Simulation summary

(131) monoclinic Pt$_3$Ni$_3$CoFe$_2$ surface (C2); DFT-r2SCAN; surface energy σ: 1.9 J m⁻²
orthorhombic PdCuSe$_2$Cl (Pnma), temperature: 600, bands: hse06, carriers: electrons, doping: 19; perturbation theory (r²SCAN); ε$_∞$ (AMSET input): 14.0
monoclinic AlTlFeH$_6$ (C2/m); r²SCAN+rVV10; atomic volume: 12 Å3/atom
Na9CoGe6O18 (R3, no. 146), spin-paired calculation; r²SCAN+rVV10; formation energy: -1.9 eV/atom
monoclinic WVO$_4$ (P2/c); HSEsol; net magnetic moment μ: 0.0 μB/atom
MgNb6O16 (P1), no spin; DFT-r2SCAN; calculated bandgap energy: 2.7 eV
BaCeN2 (Cm); DFT-r2SCAN; atomic volume: 19 Å3/atom
hexagonal Mo$_3$W$_3$Cs$_2$Te$_6$ (P$\bar{6}$); r²SCAN+rVV10; formation energy: -0.5 eV/atom
tetragonal AlZn$_2$CuTe$_4$ (I$\bar{4}$); DFT-r2SCAN; formation energy: -0.5 eV/atom
trigonal Hf$_5$C$_4$Cl$_2$ (P$\bar{3}$m1); DFT-r2SCAN; energy width of the hyperbolic regime: 0.00 eV; CIE 1976 a,b chroma: 17; L*: 57; a*: 1; b* color value (+ yellow, − blue): -17; smallest principal value of ħω_p: 0.92 eV
layered NbLiO$_2$; DFT-r2SCAN; calculated density: 5.75 g/cm^3; ΔE vs. competing phases: -116 meV atom⁻¹; E$_{coh}$ per atom: 6.03 eV/atom
cubic Cd$_4$Te$_3$Se (P$\bar{4}$3m); r²SCAN+rVV10, quasi-harmonic to first order; r2SCAN average linear TEC in the range 300–1000 K: 4.7 ×10⁻⁶ K⁻¹; isochoric temperature derivative of pressure at 300 K from r2SCAN: 0.59 MPa/K; r2SCAN-calculated mean Grüneisen constant at 300 K: 0.49; direction-averaged linear expansion coefficient α$_L$(300 K) computed with the r2SCAN functional: 4.4 ×10⁻⁶ K⁻¹